DFT results

| crystal | symmetry | method | theoretical band gap [eV] |
|---|---|---|---|
| SrCu2Te2 | P-3m1 | HSE06 | 1.8 |